First-principles data

crystal; space group; system; method; remark; result; experimental value
Ge₃C; R3m, No. 160; neutral C_Ge defect (next to 3 C), 28-atom simulation cell, Ge-rich chemical potentials; PBE; doubtful: it includes the strain energy of another functional's geometry; E_form 1.84 eV; -
ordered Zr₀.₅Ti₀.₅SSe; P3̄m1, No. 164; -; r²SCAN; -; electronic DOS in a window of about ±0.4 eV centered on the Fermi energy 0.137 states/eV per atom; -
NbW₂S₆; -; neutral S_W defect (site 1 of 2) in a sheet, 27-atom simulation cell, with respect to the elemental phases; r2SCAN+SOC; doubtful: it includes the strain energy of another functional's geometry; E_form 5.08 eV; -
ordered In₀.₆Al₀.₄P; R3m, No. 160; -; PET-MAD-S 1.6 (machine-learned potential); -; formation energy from the elements -0.49 eV atom⁻¹; -
orthorhombic ZnSb(010) surface; Pbca, No. 61; t_film = 3.8 Å; WC; -; CBM depth below vacuum 3.52 eV; -
ordered MgS₀.₅Se₀.₅(112̄0) surface; R3m, No. 160; t_film = 10.1 Å; r²SCAN; -; ionization potential (IP) 6.46 eV; -
Pd3In; Pm-3m; (111) surface, 9.1 Å film; r²SCAN; -; electronic DOS in a window of about ±0.2 eV centered on the Fermi energy 0.709 states/eV per atom; -
Al₂InB₃SbAs₅; Cm, No. 8; -; PET-OMat-S (machine-learned potential); -; bulk modulus K 75 GPa; -
Bi₄Sb₂Te₉; -; neutral Bi_Sb defect in a sheet, supercell of 30 atoms; r²SCAN; -; "thickness t measured between outermost atomic centres 7.570 Å; average outward displacement of the defect's nearest neighbors 0.053 Å; maximum host-atom displacement 0.095 Å"; -
wurtzite MgTe(101̄0) surface; P6₃mc, No. 186; t_film = 15.8 Å; LAK; -; calculated band gap 3.23 eV; bulk MgTe (β, wurtzite, P63mc): band gap 3.49 eV (direct)
YScAl2O6; R3; -; MACE-MPA-0+D3(BJ) (machine-learned potential); -; "C44 80.98 GPa; frequency of the highest optical mode at Γ in the computed cell 710.9 cm^-1; mixing enthalpy with respect to R3 YAl₃O₆ and R3 YSc₃O₆ 61.21 meV per atom; Hill-averaged Poisson ratio 0.290; vL (polycrystal) 8.198 km s⁻¹; polycrystalline transverse sound velocity 4.455 km s⁻¹"; -
CaMnAsBi; I-4m2; Ni substituting for Mn, under +3% of biaxial strain in the (001) plane (on the ordered crystal's own axes), 1 in 10; r2SCAN+rVV10; doubtful: the moment doesn't fit the electron count, so bands are partly filled on this k-mesh; "net μ_spin per cell 3.349 Bohr magnetons; largest atomic spin magnetic moment 3.995 Bohr magnetons"; -
rock-salt LiCl; Fm-3m; (110) surface, 7.2 Å film; PBE+D3(BJ); -; calculated band gap 5.10 eV; bulk LiCl (rock salt, Fm-3m): band gap 9.4 eV (mostly low-temperature values)
NbW(100) surface; Cmmm, No. 65; t_film = 4.8 Å; PET-MAD-S 1.6 (machine-learned potential); -; surface energy per unit area 3.38 J m-2; -
ordered Hf₀.₅Zr₀.₅O₂; Pmmn, No. 59; -; PBE; -; formation energy from the elements -3.41 eV atom⁻¹; -
SrTiNi₂Sb₂; R3m, No. 160; neutral Vac_Sr defect, 24-atom simulation cell, with respect to the elemental phases; MACE-MPA-0 (machine-learned potential); -; E_form 2.77 eV; -
MnReS₄; P1̄, No. 2; 2D sheet, 1 layer thick; PBE+D3(BJ); -; ionization potential (IP) 5.77 eV; -
TiPdSi₂(100) surface; P2₁/m, No. 11; t_film = 9.7 Å; PBE; -; work function φ 4.51 eV; -
TlGaSSe; -; As_S defect in a sheet, doped with 11.1% arsenic; PBE; doubtful; work function φ 5.54 eV; -
Sr; Im-3m; -; r²SCAN; -; bulk modulus K 10 GPa; Sr (Fm-3m): bulk modulus 11.6 GPa (298 K, isothermal)
BSb; F-43m; (110) surface, 7.4 Å film; RPBE; -; CBM depth below vacuum 4.26 eV; -
ordered Si₀.₅Ge₀.₄Sn₀.₁; R3m, No. 160; -; LDA; -; electronic DOS in a window of about ±0.4 eV centered on the Fermi energy 0.095 states/eV per atom; -
AlB2-type NbB₂; P6/mmm, No. 191; Zr_Nb defect, sublattice concentration 1/8; vdW-DF-C09; -; electronic DOS in a window of about ±0.4 eV centered on the Fermi energy 0.326 states/eV per atom; -
InGa₂SbAs₂(112̄0) surface; P3m1, No. 156; t_film = 4.3 Å; HSE06; -; ionization potential (IP) 5.46 eV; -
Ga4Se3S; P3m1; neutral Se vacancy (site 2 of 3), under +2% of biaxial strain in the (0001) plane, 32-atom cell, from the pure elements; PBE+D3; doubtful: it includes the strain energy of another functional's geometry; E_form 3.00 eV; -
NaCl-type SrS(110) surface; -; t_film = 12.7 Å; PBE; -; ionization potential (IP) 4.15 eV; -
CuPt-ordered In₀.₅Ga₀.₅P(112̄0) surface; R3m, No. 160; t_film = 8.0 Å; PBEsol; -; calculated band gap 1.25 eV; bulk In0.5Ga0.5P (CuPt-ordered, R3m): band gap 1.85 eV (298 K, ordered alloy, smallest gap observed)
AuCuSn2; P3m1; neutral Sn vacancy (site 2 of 6), 36-atom cell, from the pure elements; r²SCAN; -; E_form 1.01 eV; -
ordered Zr₀.₅Ti₀.₅Si(010) surface; P2₁/m, No. 11; t_film = 7.4 Å; r²SCAN; doubtful: it includes the strain energy of another functional's geometry; surface energy per unit area 1.88 J m-2; -
ordered Hg₀.₄Zn₀.₆S₀.₈Se₀.₂; Cm, No. 8; -; PBEsol; -; "calculated largest eigenvalue gap in the neighborhood of the Fermi level 0.433 eV; calculated energy of the lowest unoccupied state relative to the highest occupied state 0.433 eV"; -
CoNi3Si8; C2/m; neutral Si vacancy (site 2 of 4), 36-atom cell, from the pure elements; PBE; -; E_form 0.99 eV; -
VFeB2; Amm2; (010) surface, 9.0 Å film; PBE; -; total magnetic moment per atom 0.45 Bohr magnetons per atom; -